Simulation summary

1. C9H11MnN9O2 (space group C2/c): r2SCAN+rVV10 electrons per atom (filled shells, Mn 3d) 5.2, band centre from the valence band top (filled shells, Mn 3d) -1.91 eV, electrons per atom (filled shells, C 2p) 2.6, band centre from the valence band top (filled shells, C 2p) -5.90 eV, electrons per atom (filled shells, O 2p) 4.4, band centre from the valence band top (filled shells, O 2p) -5.90 eV
2. AgGaGeO4 (space group I-4): r²SCAN electron density of states mass 0.34 m_e, effective density of conduction states at 300 K 5e+18 per cm³, hole mass 4.2 m_e, hole density of states mass 13 m_e, effective density of valence states at 300 K 1.2e+21 per cm³, distance to the next valence band 0.57 eV
3. Ag<sub>3</sub>La<sub>2</sub> (space group #43): r²SCAN volume 25.7 Å³/atom
4. GaCeKS<sub>4</sub> (space group #11): HSE calculated least direct gap 1.26 eV, calculated band gap with spin-orbit coupling 1.17 eV